Computed values

GeSi4C in Imm2, +2.4% uniaxial strain along [010]; GFN1-xTB (tight binding); V/N: 18.7 Å3/atom
Y3C2 in No. 166; OFR2; electronic density of states near the Fermi level (within about 0.2 eV): 0.330 states/eV per atom
IrAgCuAl5 in No. 156; DFT-PBEsol; V/N: 15.5 Å3/atom
Hf3TaC4 in No. 221; DFT-r2SCAN; electronic density of states near the Fermi level (within about 0.2 eV): 0.161 states/eV per atom; Voigt–Reuss–Hill shear modulus: 212.8 GPa; Hill Young's modulus EH: 508.3 GPa; C11: 577.7 GPa; C12: 126.6 GPa; C44: 204.8 GPa
HfTaV2C4 in No. 12; PET-OMat-S (machine-learned potential); E_form: -0.60 eV/atom
TiNbMoCu in No. 47; DFT-PBEsol; calculated VBM–CBM gap: 0.00 eV
In2GaAs3 in C2/m, at 1 GPa; DFT-PBEsol; V/N: 21.4 Å3/atom
ZrFe5B2 in No. 71, NSP calculation; TM (remark: doubtful: it includes the strain energy of another functional's geometry); energy difference E − E(FM start): 320.3 meV per Fe atom
TaCo4Al5 in P4/mmm; PET-OMat-S (machine-learned potential); V/N: 12.6 Å3/atom
InGa2AlSb4 in No. 82; MACE-MPA-0 (machine-learned potential); V/N: 31.3 Å3/atom
Ca2AlCrF10 in No. 2; SCAN0; magnetization M: 0.21 μB/atom
CoCu6 in R-3; EAM (force field); incompressibility: 133 GPa
AgHf2N3 in P-3m1, on the lattice of NaHf2N3; DFT-r2SCAN; calculated VBM–CBM gap: 2.17 eV
Cr2Ga2Se5 in No. 164; DFT (LDA) (remark: doubtful); spin polarization near the Fermi level: 49.29 %
Mo3Ru3Ga2 in No. 160; DFT-HSE06; E_form: -0.24 eV/atom
Zr2V2C3 in C2/m; PBEsol+DMFT; maximum dynamically screened moment of a d shell in the paramagnetic state: 0.101 μB; largest instantaneous d-electron local moment: 1.738 μB; quasiparticle mass enhancement 1/Z: 1.118
PbMgS2 in P3m1, at 4 GPa; DFT-r2SCAN; me*: 0.51 m0
ZrTiV2Pd12 in No. 139; r²SCAN-L (remark: doubtful: the average over energy may be far from the value at the Fermi level itself, and can even change the other way); spin polarization near the Fermi level: 64.06 %
Sc2HfTiRu2Co2 in No. 99, shear strain of +2.25% between the [001] and [110] directions; DFT-PBEsol; electronic density of states near the Fermi level (within about 0.2 eV): 0.406 states/eV per atom; maximum local spin moment: 0.000 μB; strain energy per atom: 1.409 meV per atom; shearing stress (τ): 1.372 GPa
face-centered cubic Ir, shear strain of +4.5% between the [110] and [001] directions; HSE12s; electronic density of states near the Fermi level (within about 0.2 eV): 0.662 states/eV per atom; ⟨vF⟩: 10.24 10⁵ m/s
Hf6Zn4InPb in No. 139, (001) biaxial strain, ε = +3%; HSEsol; electronic density of states near the Fermi level (within about 0.4 eV): 0.574 states/eV per atom
V2ReS3Se3 in No. 8; SOGGA; electronic density of states near the Fermi level (within about 0.2 eV): 0.326 states/eV per atom; spin polarization near the Fermi level: -32.36 %; maximum local spin moment: 0.451 μB
Ti4CuAl in P4/mmm, +1.5% biaxial strain in the (110) plane; MACE-MPA-0 (machine-learned potential); strain energy per atom: 2.409 meV per atom; average in-plane stress (σxx + σyy)/2 (tensile > 0): 1.538 GPa
D022 VAl3 in No. 139; PET-OMat-S (machine-learned potential); C44: 94.73 GPa; Voigt-Reuss-Hill Poisson ratio ν_VRH: 0.204; polycrystalline longitudinal elastic wave velocity vl: 8.022 km s⁻¹; polycrystalline transverse sound velocity: 4.890 km s⁻¹; Debye temperature derived from elastic moduli: 656.2 K